formula	space group	system	functional	remark	ΔE_f [eV]
orthorhombic Al2MgBaSi	Imm2, orthorhombic	neutral aluminum-site vacancy (4-fold site), 25-atom cell, from the pure elements	r2SCAN	-	1.14
tetragonal AlAu5Mg	P4/mmm, tetragonal	neutral gold-on-magnesium antisite defect, 28-atom cell, from the pure elements	PBEsol	doubtful	1.76
kagome potassium vanadium antimonide	-	neutral antimony-site vacancy (6-fold site), 27-atom cell, from the pure elements	r2SCAN	-	3.22
Pb4Cd3SnSe8	Pm	neutral Cd vacancy (site 1 of 3), 32-atom cell, from the pure elements	r2SCAN	-	1.32
Sn5Ge7	P2	neutral Ge vacancy (site 2 of 4), 24-atom cell, Sn-rich	PBEsol	-	1.40
Zr3NbAl2C2	P3m1	neutral Al vacancy (next to 6 Al, 3 Nb and 3 Zr), 32-atom cell, from the pure elements	HSE06	doubtful: it includes the strain energy of another functional's geometry	3.33
trigonal InTi3S6	P-3m1, trigonal	neutral titanium-site vacancy (site 2 of 2), 30-atom cell, from the pure elements	vdW-DF-C09	doubtful: it includes the strain energy of another functional's geometry	4.13
trigonal Pt4HfS2Se8	P-3m1, trigonal	neutral sulfur-site vacancy, 45-atom cell, from the pure elements	r²SCAN+D3(BJ)	-	2.22